r2SCAN+rVV10 predicts that cubic AuGeTe (P2_13) has an atomic volume of 23 Å³/atom.
r2SCAN+rVV10 predicts that the neutral Te vacancy in tetragonal AgCuInGaTe4 (I-4) has a change in net magnetic moment per vacancy of 0.00 Bohr magnetons.